Computed values

Formula & Symmetry & System & Functional & Remark & Computed band gap [eV] & experimental value \\
\hline
Li$_2$InGaSe$_4$ & Pm & - & GGA-PBE & doubtful: the gap is so narrow that the bands may be crossed or inverted & 0.07 & - \\
Se & Pbam & - & rev-vdW-DF2 & - & 0.00 & Se (hexagonal tellurium structure): band gap 1.8 eV (298 K) \\
CrNbC$_2$ & P$\bar{6}$m2 & (11$\bar{2}$0) facet, 7.3-Å-thick slab & r²SCAN & doubtful & 0.00 & - \\
ScAu$_2$ & I4/mmm & (100) facet, 7.0-Å-thick slab & GGA-PBEsol & - & 0.00 & - \\
Nb$_3$AlCN$_3$ & Pmm2 & - & LAK & - & 0.00 & - \\
HfZrS4 & I-4m2 & (100) surface, 7.6 Å film & GGA-PBE & - & 0.83 & - \\
Sr$_4$As$_2$O & - & film with its surfaces parallel to the (100) planes, thickness t ≈ 7 Å (ordered-cell indices), Ca substitution at the outermost Sr sites & HSE & doubtful: the step to a band edge, which was taken from another method's bands, may not hold here & 0.00 & - \\
ZnSiPAs & - & film with its surfaces parallel to the (11$\bar{2}$0) planes, thickness t ≈ 8 Å (ordered-cell indices), Sb substitution at the outermost As sites & optB86b-vdW & - & 0.00 & - \\